According to r²SCAN, a (101) slab of orthorhombic SnPd (terminated by Sn over Pd2Sn) has a work function Φ of 4.53 eV. According to r²SCAN, a (111) slab of monoclinic Ir2Sr3C (C2/c) (terminated by Sr over Sr) has an isotropic surface stress f (tensile positive) of 2.2 N/m. At the r2SCAN+rVV10 with HSE06 band edges level, the Va(C) defect in triclinic C20H14N2O8 (P-1) (2i site at (0.1, 0.98, 0.46), in equilibrium with the host's decomposition products) (remark: further charges may be stable) shows a formation energy (EF = Eg/2) of 0.45 eV. At the r2SCAN with HSE06 band edges level, the Mg(Li) defect in monoclinic Li6HoB3O9 (P2_1/c) (crystallographic site 4e at (0.22, 0.21, 0.87), synthesis conditions most favoring the defect) shows a formation energy in the +1 charge state with the Fermi level at the valence band maximum of -3.43 eV and a formation energy in the -1 charge state with the Fermi level at the valence band maximum of 8.07 eV. At the r2SCAN on a learned potential's paths level, W migration by the vacancy mechanism in W (Pm-3n) (path: the easiest that leads in all three directions) shows an Em (3D) of 2.80 eV. According to r²SCAN, a (110) slab of clinopyroxene ZnCaGe2O6 (C2/c) (terminated by O over ZnO) has an occupied surface-state energy relative to the VBM of 0.18 eV and an isotropic surface stress f (tensile positive) of 1.3 N/m. According to HSE, a (100) slab of orthorhombic bismuth oxysulfide (Bi2O2S) (Pnnm) (terminated by O over Bi and S, from the bulk band edges) has an electron affinity χ of 3.82 eV. At the HSE level, a Sn(Hf)-W(Hf) pair in monoclinic hafnia shows a triple acceptor level (2-/3-) above Ev of 5.44 eV and a triple acceptor level (2-/3-) below Ec of 0.25 eV. At the r²SCAN level, a (100) slab of Heusler SnPd2Ho (terminated by a half layer of Pd over HoSn) shows a perpendicular relaxation of the outermost palladium atoms away from the slab's central plane of -0.34 Å. According to r²SCAN, a (001) slab of α-ruthenium tetraphosphide (P2_1/c) (terminated by P over Ru, from the bulk band edges) has an ionization potential (IP) of 5.41 eV. According to r2SCAN+rVV10, a (111) slab of vacancy-ordered double perovskite rubidium hexachloropalladate (Fm-3m) (terminated by RbCl3 over Pd) has a perpendicular relaxation of the outermost chlorine atoms away from the slab's central plane of 0.01 Å and a perpendicular relaxation of the outermost rubidium atoms away from the slab's central plane of -0.13 Å. At the r²SCAN level, a statistically disordered mixed crystal of ZnS1−xOx (x = 0.067) (P6_3mc) shows an enthalpy of formation of -1.00 eV atom⁻¹. According to r2SCAN+rVV10 with HSE06 band edges, the H(i) defect in monoclinic ordered GeTe0.5Se0.5 (Pm) (at the defect's most favorable μ limit) has a formation energy in the +1 charge state with the Fermi level at the valence band maximum of 1.84 eV, a formation energy in the 0 charge state with the Fermi level at the valence band maximum of 1.39 eV and a formation energy in the -1 charge state with the Fermi level at the valence band maximum of 1.40 eV. According to r2SCAN+rVV10, a statistically disordered mixed crystal of SnxMn1−xS (x = 0.625) (Pnma) (remark: The cell didn't keep the structure that is given, since its atoms moved up to 1.2 Å from their sites and it was strained by 8%, so its values are those of a distorted form) has a mean Sn–S bond distance in the given structure of 3.03 Å and a mean Mn–S bond distance in the given structure of 2.77 Å. According to r2SCAN with HSE06 band edges, the Pt(Ga) defect in β-gallium(III) oxide (C2/m) (4i site at (0.34, 0, 0.19), under the growth conditions most favorable for the defect) (remark: further charges may be stable) has a formation energy in the +2 charge state with the Fermi level at the valence band maximum of -2.39 eV, a formation energy in the +1 charge state with the Fermi level at the valence band maximum of -1.85 eV and a formation energy in the -1 charge state with the Fermi level at the valence band maximum of 5.86 eV. At the r²SCAN level, a (201) slab of monoclinic Al4Sc2Sr6O15 (C2) (terminated by O (out of SrAlO) over SrO, SrAl (out of SrAlO) and O, from the bulk band edges) shows an ionization potential (IP) of 6.34 eV. According to HSE, a (010) slab of triclinic Cu3Ag3P2S8 (P1) (terminated by 2 S over AgCu, from the bulk band edges) has an ionization potential (IP) of 5.87 eV. According to r²SCAN, the (001) surface of Be2Sn2As3P (C2) (ending in half a plane of As over Sn) has a depth of empty surface states below the conduction band minimum of 0.43 eV and an isotropic surface stress f (tensile positive) of 2.1 N/m. At the r2SCAN+rVV10 level, a (001) slab of tetragonal ordered AlSb0.5P0.5 (I-42d) (terminated by a half layer of Al over SbP, from the bulk band edges) shows an electron affinity χ of 4.25 eV. According to r²SCAN, the (110) surface of Ge2SiO6 (C2/c) (ending in O over Ge) has a depth of empty surface states below the conduction band minimum of 0.37 eV and an isotropic surface stress f (tensile positive) of 1.1 N/m. According to HSE, the Y(Th) defect in tetragonal thorium oxyselenide (ThOSe) (P4/nmm) has an acceptor level (0/-) above Ev of 0.01 eV and an acceptor level (0/-) below Ec of 1.60 eV. According to HSE, the S(Br) defect in rhombohedral indium(III) bromide (InBr3) (R-3) has a transition level (3+/+) above Ev of 0.63 eV, a transition level (3+/+) below Ec of 3.17 eV, a donor level (+/0) above Ev of 1.52 eV, a donor level (+/0) below Ec of 2.28 eV, an acceptor level (0/-) above Ev of 1.84 eV and an acceptor level (0/-) below Ec of 1.96 eV. At the r²SCAN level, a statistically disordered mixed crystal of (GdxBi1−x)2Sn2O7 (x = 0.25) (Fd-3m) (remark: The cell didn't keep the structure that is given, since the atoms of one kind of site moved 0.29 Å together, so its values are those of a distorted form) shows a mean atomic volume of 13.7 Å3/atom. According to HSE, a (010) slab of monoclinic dibismuth trimolybdenum dodecaoxide (Bi2Mo3O12) (P2_1/c) (terminated by O over 5 O, from the bulk band edges) has an ionization potential (IP) of 8.12 eV. At the HSE level, F on O's site next to a vacancy of Zn in wurtzite ZnO (P63mc) shows a donor level (+/0) above Ev of 0.36 eV, a donor level (+/0) below Ec of 2.17 eV, an acceptor level (0/-) above Ev of 0.75 eV and an acceptor level (0/-) below Ec of 1.78 eV. According to r²SCAN, the (20-1) surface of Y4Al2O9 (P21/c) (ending in Y4Al2O9 over Y4Al2O9) has an occupied surface-state energy relative to the VBM of 0.84 eV, a depth of empty surface states below the conduction band minimum of 0.60 eV and an isotropic surface stress f (tensile positive) of 0.5 N/m. At the r²SCAN level, a (001) slab of orthorhombic Fe5ZrP3 (Pnma) (terminated by P over Fe and Fe) shows an isotropic surface stress f (tensile positive) of 0.3 N/m. According to HSE, the As(i) defect in xenotime-type holmium arsenate (remark: 4f levels left out) has a transition level (5+/3+) above Ev of 1.05 eV, a transition level (5+/3+) below Ec of 5.02 eV, a transition level (3+/+) above Ev of 2.34 eV, a transition level (3+/+) below Ec of 3.73 eV, a donor level (+/0) above Ev of 4.26 eV and a donor level (+/0) below Ec of 1.82 eV. According to r²SCAN, a (0001) slab of rhombohedral MgB9N (R-3m) (terminated by Mg over 3 B) has a surface energy per unit area of 2.89 J/m^2. At the r2SCAN+rVV10 with HSE06 band edges level, the F(S) defect in cubic ordered Hg0.75Zn0.25S (P-43m) shows a donor level (+/0) above Ev of 1.04 eV and a donor level (+/0) below Ec of 0.00 eV. At the r²SCAN level, the (001) surface of AgHfF5 (Immm) (ending in F over AgHfF3, from the bulk band edges) shows an ionization potential (IP) of 7.31 eV. At the r²SCAN level, a (112) slab of tetragonal Ir3Fe (I4/mmm) (terminated by Ir3Fe over Ir3Fe) shows a perpendicular relaxation of the outermost iridium atoms away from the slab's central plane of -0.06 Å and a perpendicular relaxation of the outermost iron atoms away from the slab's central plane of 0.00 Å.